Computed values

HSE06 run on SrCa3Te4 (Cmmm, #65), lithium substituting for strontium (Li_Sr) (remark: further charges may be stable) finished: acceptor ionization energy (0/-1) = 0.05 eV, transition level ε(0/-1) measured down from the CBM = 2.26 eV
HSE06 run on (100) Ba3B6O11F2 surface (P21, #4), terminated by O over 2 Ba, from the bulk band edges finished: electron affinity = -1.2 eV
r2SCAN with HSE06 band edges run on MgCd2S3 (Imm2, #44), antisite sulfur on the cadmium sublattice (S_Cd) finished: ZPL (h⁺ capture at q = -1) = 1.93 eV, relaxation energy for hole capture in charge state -1 = 1.05 eV, emission peak energy for radiative hole capture in charge state -1 = 0.88 eV, spectral width of the emission at T = 300 K (h⁺ capture, initial q = -1) = 0.56 eV
r2SCAN run on YbPdIn2 (Cmcm), (001) surface, ending in In over YbPd finished: directionally averaged tensile surface stress = 1.2 N/m
r2SCAN run on (0001) Li7NbO6 surface (R3, #146), terminated by 3 Li over 3 O and Nb, from the bulk band edges finished: VBM depth below vacuum = 4.6 eV
HSE06 run on (010) Sr4PtZr3O12 surface (P-1, #2), terminated by O over O and SrO, from the bulk band edges finished: electron affinity = 3.2 eV
r2SCAN with HSE06 band edges run on Ca2ThSi8O20 (I422), Nb on Th's site finished: luminescence band width at 300 K for capture of an electron by the defect with charge +1 = 0.73 eV
HSE06 run on RbZn2(HPO4)(PO4) (P-1), (001) surface, ending in H over O and PO, from the bulk band edges finished: VBM depth below vacuum = 7.2 eV
r2SCAN run on (100) A15 Nb3Au surface, terminated by Nb2Au over Nb finished: WF = 4.5 eV
r2SCAN run on (001) LaCoSb2 surface (P4/nmm, #129), terminated by 2 Sb over La finished: WF = 5.1 eV
HSE06 run on Re3S4Br (P21/c), (010) surface, ending in S over S and ReBr, from the bulk band edges finished: VBM depth below vacuum = 6.6 eV
r2SCAN with HSE06 band edges run on Li2SrGeS4 (I-42m, #121), antimony substituting for germanium (Sb_Ge) finished: ZPL (h⁺ capture at q = 0) = 2.13 eV, relaxation energy for hole capture in charge state 0 = 0.66 eV, average vibrational quantum for hole capture by a center of charge 0 = 38 meV, lower bound on the Huang–Rhys factor S for hole capture in charge state 0 = 17.3, classical barrier for nonradiative hole capture in charge state 0 = 0.82 eV, emission peak energy for radiative hole capture in charge state 0 = 1.47 eV